Compound, Space group, System, Functional, Result
AgCrTe2, R-3m, -, HSE06, magnetization M 0.75 Bohr magnetons per atom
AlSe, I4/mmm, -, PET-OMat-S (machine-learned potential), E_f -0.54 eV per atom
Be2ZnCd2SSe4, Cm, Cm order with 67% unlike pairs, PET-MAD-S 1.6 (machine-learned potential), cell volume per atom 21.8 Å^3/atom
RuCu5Pd3, Imm2, -, SevenNet-0 (machine-learned potential), lowest optical-branch frequency at the BZ center (negative for an imaginary mode) 90.88 cm-1